{"formula": "AgBO2", "sg": "C2/m, No. 12", "xc": "RPA@r2SCAN", "formation energy from the elements [eV/atom]": -1.6}
{"formula": "NbRhPtAg", "sg": "I-4m2", "xc": "SevenNet-0 (machine-learned potential)", "formation energy from the elements [eV/atom]": -0.3}
{"formula": "AlCuTi2", "sg": "P4/mmm, No. 123", "case": "at the lattice parameters of Ti2AlAg", "xc": "DFT-PBEsol", "N(E) within ~0.2 eV of EF [states/eV per atom]": 1.240, "⟨vF⟩ [10⁵ m/s]": 2.938, "largest atomic spin magnetic moment [μB]": 0.000}
{"formula": "rhombohedral BiFeO3", "sg": "R3c", "case": "+2% biaxial strain in the (10-10) plane", "xc": "AM05", "magnetic moment per atom [μB per atom]": 0.0, "measured": "BiFeO3 (perovskite): saturation moment per atom = 0.01 μB (in a saturating field, 5 K, weak ferromagnetism of canted antiferromagnet, epitaxial film, SQUID magnetometry)"}
{"formula": "Heusler Co2MnTi", "sg": "Fm-3m", "xc": "r2SCAN+rVV10", "remark": "doubtful", "N(E) within ~0.2 eV of EF [states/eV per atom]": 0.350, "⟨vF⟩ [10⁵ m/s]": 4.039, "spin polarization near EF [%]": 78.03, "largest atomic spin magnetic moment [μB]": 3.384}
{"formula": "Ga2O4Sr", "sg": "C2, No. 5", "xc": "DFT (LDA)", "electron band mass [m₀]": 0.34}
{"formula": "Ga5As2Sb3", "sg": "R3m", "xc": "r2SCAN+D3(BJ)+SOC", "N(E) within ~0.2 eV of EF [states/eV per atom]": 0.017}
{"formula": "BHf", "sg": "P21/m, No. 11", "xc": "DFT-PBEsol", "atomic volume [Å³ per atom]": 13}
{"formula": "GeHfO8Zr2", "sg": "I-4, No. 82", "xc": "DFT-r2SCAN", "volumetric mass density [g/cm³]": 7.120, "average nearest-neighbor distance [Å]": 1.937, "cell parameter a [Å]": 5.001, "cell parameter along the c axis [Å]": 10.47, "average distance from Ge to its 4 nearest neighbors [Å]": 1.779, "average distance from Hf to its 4 nearest neighbors [Å]": 2.024}
{"formula": "AlCaPd2", "sg": "Pmmn, No. 59", "xc": "DFT-r2SCAN", "formation energy from the elements [eV/atom]": -0.8}
{"formula": "Ge2Hf", "sg": "Fddd, No. 70", "case": "at the lattice parameters of TiGe2", "xc": "DFT-r2SCAN", "N(E) within ~0.2 eV of EF [states/eV per atom]": 0.260}
{"formula": "CaO4SnSr", "sg": "Pmc21, No. 26", "xc": "DFT-r2SCAN", "static relative permittivity": 12}
{"formula": "CsH3Pd", "sg": "P63/mmc, No. 194", "xc": "MACE-MPA-0 (machine-learned potential)", "C44 [GPa]": 2.93, "Hill-averaged Poisson ratio": 0.336}
{"formula": "Pb2Ru", "sg": "I4/mcm, No. 140", "case": "at the lattice parameters of RuSn2", "xc": "DFT-r2SCAN", "N(E) within ~0.4 eV of EF [states/eV per atom]": 0.657, "max. Γ phonon freq. (computed cell) [cm^-1]": 228.0}
{"formula": "TiWZn4", "sg": "P4/mmm", "xc": "DFT-HSE06", "N(E) within ~0.2 eV of EF [states/eV per atom]": 0.256, "Hill-averaged shear modulus GH [GPa]": 59.15, "E_VRH [GPa]": 153.4, "C11 [GPa]": 270.4, "C12 [GPa]": 49.60, "C13 [GPa]": 82.93}
{"formula": "CaGe2Y", "sg": "Amm2, No. 38", "xc": "DFT-PBEsol", "bulk modulus B [GPa]": 68}